{"compound": "uncovered W(110) vs. NH2/NH-terminated amorphous Si3N4 (4.3 and 4.3 per nm² respectively)", "system": "initial uptake of dicarbonyl(methylcyclopentadienyl)(nitrosyl)molybdenum after the inhibitor acetylacetone (enol) (100 Pa; a full layer wherever it stays), 10 Pa precursor partial pressure", "method": "transition-state theory on r²SCAN+rVV10 (no better than guessing on published processes)", "remark": "this method missed its lab check on sticking probabilities; first steps on ideal surfaces, not a film's selectivity; one patch of a glass that a learned potential made; the slab has a lower form; this approach missed its lab check on selectivity; uptake on W(110) is rough", "log10 of the uptake rate ratio of W(110) to Si3N4 at 150 °C": -0.3, "log10 of the uptake rate ratio of W(110) to Si3N4 at 250 °C": -0.8, "log10 of the uptake rate ratio of W(110) to Si3N4 at 350 °C": -1.2}